Calculations on monoclinic PtZrS4 (space group P2/m) (-0.5% uniaxial strain along [001]) with rSCAN yield an orientationally averaged effective hole mass (harmonic average) of 0.630 mₑ.
With r2SCAN, we obtain for half-Heusler PtTiGe (+3.6% shear strain between [001] and [110]) an orientationally averaged effective hole mass (harmonic average) of 0.606 mₑ, a strain energy of 6.279 meV per atom and a shear stress component of 3.182 GPa.